Q: What does MS0 give for rhombohedral LiZrCuAu3 in R3m (remark: doubtful: the cell and its end members may not have kept one structure)?
A: The energy of mixing from LiZrCu4 and LiZrAu4 in the F-43m structure is -69.02 meV/atom.